DFT results

Mg at the Σ17 [001] (530) STGB in Mo (bcc) (1.15 solute atoms/nm²) was studied in r2SCAN (remark: this method missed its lab check), where its segregation energy at the most favorable segregation site, referenced to the lowest-energy bulk Mo site (negative means segregation is favorable) equals -0.36 eV.